At the r2SCAN meta-GGA level, Si at the Σ17(410)[001] STGB in fcc Cu (one solute per 0.79 nm² of boundary area) (remark: not checked against measurements) shows a surface segregation energy from a substitutional site in bulk Cu, solute left at its as-cleaved site (negative if bound) of -0.33 eV.
According to transition-state theory on RPBE with PBEsol's prefactor, Rh/Rh(111), single adatom at an A-type step (remark: the same calculation in r2SCAN+rVV10 missed its lab check on barriers; the prefactor is assumed, and may be tenfold off) has an interlayer mass-transport rate per path, exchange mechanism, downward, at 25 °C of 160000 s⁻¹, an interlayer mass-transport rate per path, exchange mechanism, downward, at 100 °C of 4.5e+06 s⁻¹, an interlayer mass-transport rate per path, exchange mechanism, downward, at 250 °C of 1.9e+08 s⁻¹ and an interlayer mass-transport rate per path, exchange mechanism, downward, at 400 °C of 1.6e+09 s⁻¹.
According to ωB97X-D3(BJ), gaseous Nb(NtBu)(OH)2 (name: (tert-butylimido)dihydroxoniobium) has an E_ZPE of 4.154 eV.
At the harmonic transition-state theory on RPBE//rev-vdW-DF2 level, CH3CHCH2* ⟶ CH3CHCH* + H* at the Si-terminated (011) facet of RhSi (MnP structure type, lattice constants b < a < c) shows a log10 of the forward rate constant in s⁻¹ at 200 °C of 3.0, a log10 of the forward rate constant in s⁻¹ at 300 °C of 4.8, a log10 of the forward rate constant in s⁻¹ at 400 °C of 6.0, a log10 of the reverse rate coefficient in s⁻¹ per surface site at 300 °C, for unit coverages of the reacting species of 2.7 and a log10 of the fraction of gas-phase collisions with the surface that lead to reaction at 300 °C of -11.3.
At the PBEsol on r2SCAN+rVV10 geometries level, a free-standing (100) film of 6 cation layers cut from antipolar orthorhombic (Pbca) ZrO2 (indexed on a 10.1 × 5.3 × 5.1 Å cell, with 3 H2O taken up on each face per 27 Å² cell) (remark: the same calculation in r2SCAN+rVV10 missed its lab check) shows an E_surf (mean of both faces, relative to the crystal and free H2O at 0 K) of -0.54 J m-2 and a ΔE per adsorbed H2O with respect to the clean film (negative when adsorption is favored) of -1.263 eV.
According to PBEsol ΔSCF on r2SCAN+rVV10 geometries, a C atom (in C2H4O; bonded to H, O and C, and to N of the surface) of reacted MeCHO (inserted into a surface Si-N bond) on a-Si3N4 surface at coverages of 4.3 nm⁻² for NH2 and 4.3 nm⁻² for NH (coverage = 0.86/nm2) (remark: not checked against measurements; one small patch, and a learned potential made the glass; the surface is metastable, as it has a lower form; other products may be lower) has a core-level C 1s binding-energy shift (relative to C bonded to H, O and C in gaseous MeCHO) of -2.97 eV.
According to r2SCAN+rVV10, La,Ge-codoped polar orthorhombic (Pca2_1) ZrO2 with La on 6.25% and Ge on 3.12% of the cation sites and compensating vacancies on 1.56% of the O sites (σ = 0, Zr29La2GeO63 SQS (one configuration), monodomain, direction 1 = longest axis, direction 3 = +P defined from the fluorite structure) (remark: not checked against measurements) has an elastic constant C44 of 66 GPa, an elastic constant C55 of 59 GPa and an elastic constant C66 of 90 GPa.
At the rev-vdW-DF2 level, the reaction CH3C* → CH2C* + H* on Si-terminated hexagonal MoSi2(10-11) shows a d_TS(C-H), breaking bond of 1.54 angstrom, an absolute value of the transition-state imaginary frequency, frozen slab of 592 cm⁻¹, a net Bader charge on the adsorbate in the activated complex of -1.66 e and a ZPE difference between transition state and initial state of -0.14 eV.
According to transition-state theory on rev-vdW-DF2//r2SCAN+rVV10 (no better than guessing on published processes), the initial uptake of bis(ethylcyclopentadienyl)ruthenium after the inhibitor acetic acid (100 Pa; a full layer wherever it stays) on TiN(111), with a full layer of O in the places of the next N, and H on one O in three versus methylated amorphous SiO2 (a model of SiOCH), with 2.8 Si-CH3 and 1.4 OH per nm² (precursor pressure of 10 Pa) (remark: this method missed its lab check on sticking probabilities; first steps on ideal surfaces, not a film's selectivity; one patch of a glass that a learned potential made; the slab may have a lower form; this approach missed its lab check on selectivity; uptake on oxidised TiN is rough) has a log10(rate on oxidised TiN / rate on SiOCH) at 150 °C of 11.1, a log10(rate on oxidised TiN / rate on SiOCH) at 250 °C of 8.0 and a log10(rate on oxidised TiN / rate on SiOCH) at 350 °C of 6.0.
According to HSE06 on r2SCAN geometries, the non-dissociated 60° dislocation in BN (F-43m) (Burgers vector b = 1/2⟨110⟩, ξ = ⟨110⟩, glide on (111), lowest-energy core configuration among those tried, dipole supercell, d_core–core = 12 Å) (remark: this method missed its lab check) has a highest occupied level relative to the bulk VBM, over both cores (bulk band gap 5.79 eV) of 1.93 eV and a lowest unoccupied level relative to the bulk VBM (over both cores, bulk band gap 5.79 eV) of 3.48 eV.
According to r2SCAN-D4//ωB97X-D3(BJ), the gas-phase dissociative electron attachment e⁻ + Fe(iPr-amd) → Fe + iPr-amd⁻ (iPr-amd: N,N'-diisopropylacetamidinato) (remark: not checked against measurements; a ground state's spin is unsure) has a thermodynamic energy threshold E_thr at 0 K of 1.31 eV.
At the rev-vdW-DF2//r2SCAN+rVV10 level, the reaction GeCl2(g) → GeCl2* (addition to dangling bonds; the Ge atom bridges the two sites) at two neighbouring rebonded atoms at a step's foot (bare Si and bare Si) on Si(001)-(2×1):H surface with SB steps of the rebonded type, bare only at the reaction site (4.73 nm² simulation cell) (remark: r2SCAN+rVV10 missed its lab check on barriers; no saddle was found; other bonds change too) shows an energy barrier measured from the adsorbed state of 0.45 eV.
At the transition-state theory on r2SCAN+rVV10 level, the reaction RuCpEt(CO)2 → Ru(C5H5)Et(CO)* + CO (RuCpEt(CO)2 = dicarbonyl(cyclopentadienyl)(ethyl)ruthenium) at a full inhibitor layer of bis(dimethylamino)dimethylsilane (bound by SiMe2(NMe2)2 + H* → SiC4H12N* + C2H7N; 0.7 per nm²) on model SiOCH: methylated a-SiO2, 2.8 Si-CH3 nm⁻², 1.4 OH nm⁻² (in-plane cell area 1.45 nm², pressure of the gas 10 Pa) (remark: not checked against measurements; from a constrained structure, not a true saddle; one patch of a glass that a learned potential made; the slab may have a lower form; with estimated vibrations) shows a log10 of the forward prefactor in s⁻¹ at 250 °C, with the adsorbed state as the initial state of 12.4 and a log10 of the forward rate constant from the adsorbed state (s⁻¹) at 250 °C of -15.5.
According to r2SCAN meta-GGA, a lutetium-site vacancy (VLu) in LuSi (Cmcm) has a relaxation volume in a 96-site supercell of -1.7 Å3.
At the r2SCAN+rVV10 level, In-site Cu in free-standing InSe single layer shows a charge state with the lowest formation energy at midgap E_F of 0.00 e.
According to HSE06 on r2SCAN geometries, a Zn atom (neighbours O at 1.94, 1.97, 1.97 and 2.04 Å; nearest metal Zn at 2.97 Å; 2.79 Å from the defect) at interstitial H (charge 0; as H on metal; nearest metals Zn at 1.8 Å, Zn at 1.9 Å, Zn at 2.2 Å, Zn at 2.6 Å and Zn at 2.8 Å) in a-GaZnO (Ga:Zn = 1:1) (remark: a learned potential made the glass; the structure isn't a minimum in HSE06; this form is never the stable one in HSE06) has an integrated s spin density within the atom's PAW sphere of -0.001 electrons, an α minus β p-electron population in the atom's PAW sphere of -0.001 electrons and a d-orbital spin population in the atom's PAW sphere of 0.000 electrons.